Calculated properties

| crystal | space group | system | functional | remark | result |
|---|---|---|---|---|---|
| low quartz (SiO2) | - | germanium-magnesium pair (GeSi–MgSi), charge -1, spin 1/2, about C1 symmetry, nucleus: Mg with 4 O at 1.83 to 1.97 Å, part of the defect, 1.97 Å from the atom with the most spin | PBEsol on HSE06 geometries | HSE06, which gave the structure, may spread the hole too far; the isotropic part lacks core polarization | ²⁵Mg isotropic hyperfine coupling constant 3.63 MHz; anisotropic ²⁵Mg hyperfine coupling constant b (A∥ = a + 2b) 0.10 MHz |
| amorphous In-Ga-Zn oxide (In:Ga:Zn = 3:2:1) | - | O atom (bonded to 1 In and 2 Ga; 2.70 Å from the defect) at interstitial H (charge -1; as H on metal; nearest metals Ga at 1.6 Å, Ga at 2.9 Å, In at 3.0 Å, Zn at 3.5 Å and Ga at 3.5 Å) | DFT-r2SCAN | not checked against measurements; a learned potential made the glass; usually not the lowest form at this charge; without the cell's charged background, about 0.2 eV higher per unit of positive charge; with the core hole its sign may differ | O 1s binding energy shift in the initial-state approximation, relative to the O mean in the pristine film 0.00 eV; initial-state ΔBE(O 1s) vs. the same atom without the defect -0.17 eV |
| hydroxylated β-Ga2O3 substrate, (010) face, OH site density 5.8 nm^-2 (terminal) and 5.8 nm^-2 (bridging) | - | reaction O-H* + Hf(NMe2)4 → O-Hf(NMe2)3* + HNMe2 (first ligand exchange), in-plane supercell area 1.37 nm² | r2SCAN+rVV10 | a surface atom is also pulled from its site; other bonds change too | zero-point energy correction to the reaction energy from the separated reactants to the separated products 0.02 eV |
| cubic ZnS (F-43m) containing 4.0×10²⁰ cm⁻³ substitutional Al on Zn sites (1.56% site fraction) | - | periodic neutral impurities, r2SCAN lattice of the undoped host, spin-orbit coupling neglected | LAK on r2SCAN geometries | not checked against measurements | ratio of free-electron concentration to dopant concentration 1 |
| Mo(110), with half a layer of O in threefold hollows (2×1) | - | surface O atom (bonded to H and 2 Mo; donating an H bond to O; 0.5 Å above the adsorbate-free surface's top heavy atom) beside reacted BuPO3H2 (split into C4H10O3P (on Mo) and H (on O)), coverage 0.55 per nm² | r2SCAN ΔSCF on r2SCAN+rVV10 geometries | its lab check passed, but had no case like this; other products may be lower | O 1s binding energy (referenced to the Fermi level, calibrated to one measured line) 531.02 eV |
| ordered Hf0.5Zr0.5O2 | Pc | carbon-yttrium pair (CO–YZr), polar orthorhombic phase, Hf and Zr in alternate (001) planes, charge +2, at a 4-fold site of O, C1 symmetry, local vibrational mode: the highest of 2 | PBEsol at r2SCAN's lattice | its lab check passed, but had no case like this | wave number within the harmonic approximation 1043 cm⁻¹ |
| Ge–Ge bond rupture on H₂O attack in aqueous medium (germanium represented by the cluster GeH2(GeH3)–GeH3) | - | microsolvated by 2 additional waters, in pure water, direct adduct-free channel | PBE0-D3(BJ)/SMD//B3LYP-D4 | this method missed its lab check; in ωB97M-V/SMD it lies below a neighboring minimum, so is no barrier from that side | G(TS2, 2 H transfers) − G(separated reactants) at 25 °C 158.3 kJ/mol |
| initially bare monoclinic WO3(001), after replacing 3.7 O per nm² by 2 Cl each | - | removal of one surface atom as WO2Cl2(g), 1.08 nm² cell | rev-vdW-DF2//r2SCAN+rVV10 | not checked against measurements; an upper bound | ΔE_removal at the most favorable site found, with any ligands drawn from the surface 3.37 eV |
| HfO2 (polar orthorhombic Pca2₁) doped with Eu on 6.25% of the cation sublattice and charge-balanced by vacancies on 1.56% of O sites | - | fully relaxed, one Hf30Eu2O63 SQS, lowest unconstrained polarization switching pathway found for 32 f.u. | DFT-PBEsol | not checked against measurements | ferroelectric switching barrier 48.7 meV per formula unit |
| Ag substituted for a single top-layer Si atom at the Mo/Si-terminated (110) face of the tetragonal phase of MoSi2 | - | - | RPBE on rescaled rev-vdW-DF2 geometries | the same calculation in rev-vdW-DF2 missed its lab check on pure metals; reference state: run without spin, though it may be magnetic | ΔE_seg (this site minus the equivalent site at 4.5 Å depth) -2.53 eV |
| Rh(MeCp)(chd) adsorbed on Rh(211) precovered with 7.9 O per nm² | - | 1.78 nm² cell, chd: 1,3-cyclohexadiene | RPBE//rev-vdW-DF2 | the same calculation in rev-vdW-DF2 missed its lab check on clean surfaces; the layer rearranges into a higher form than its reference, and a lower one may exist; an adsorbate's ring lies on the surface, and has nearly left its metal | adsorption energy E_ads (negative = bound) 1.92 eV |
| theta-Al2O3 | C2/m | nitrogen-nitrogen pair (NO–NO), charge +1, spin 1/2, on the O site with 3 Al at a mean 1.79 Å and the O site with 3 Al at a mean 1.79 Å, about C2h symmetry, nucleus: N with 1 N at 1.39 Å and 3 Al at 1.99 to 2.04 Å, part of the defect and with the most spin, mean of 2 alike | DFT-HSE06 | this charge is never the stable one | ¹⁴N Fermi contact hyperfine constant 10.5 MHz; axial part b of the ¹⁴N hyperfine interaction (A∥ = a_iso + 2b) 21.4 MHz; e²Qq/h (¹⁴N) -4.64 MHz; asymmetry of the EFG tensor 0.52; atomic spin population (Voronoi partitioning) 0.396 electrons; site-projected net spin of s character (PAW sphere) 0.009 electrons |